We ran HSE06 on Mo substituting for Si in 4H-silicon carbide (4H polytype, quasi-cubic (k) Si site, charge +1, 1 unpaired electron) (remark: rough, as its electronic state depends on the k-points; the force constants are rough) and found that its k$_{stretch}$(Mo–C) for the nearest C is 14.8 eV/Å², its k$_{stretch}$(Mo–C) for the 2nd–3rd closest C atoms to Mo is 13.9 eV/Å² and its Mo–C stretching force constant for the 4th nearest C atom is 12.4 eV/Å².